We ran r2SCAN+rVV10 on BaCaAsF (P4/nmm) and found that its hydrostatic pressure coefficient of the energy gap is 6.0 meV/GPa, its calculated volume deformation potential of the band gap aV is -0.23 eV, its calculated volume deformation potential of the minimum direct band gap is -0.20 eV and its hydrostatic bulk modulus is 38.1 GPa.
We ran r2SCAN on Ta4Rh5In (P4/mmm) and found that its absorptive part of the interband relative permittivity at 0.5 eV is 51, its absorptive part of the interband relative permittivity at 0.75 eV is 24, its absorptive part of the interband relative permittivity at 1 eV is 27, its absorptive part of the interband relative permittivity at 1.25 eV is 23, its absorptive part of the interband relative permittivity at 1.5 eV is 20 and its absorptive part of the interband relative permittivity at 2 eV is 27.
When Sc4SnN3 (P6_3/mmc) is calculated with r2SCAN, the compression modulus is 151 GPa.
When Ag3PtF7 (Cm) is calculated with r2SCAN, the hydrostatic pressure coefficient of the energy gap is -28.5 meV/GPa, the calculated volume deformation potential of the band gap aV is 1.35 eV, the calculated volume deformation potential of the minimum direct band gap is 1.46 eV and the hydrostatic bulk modulus is 47.3 GPa.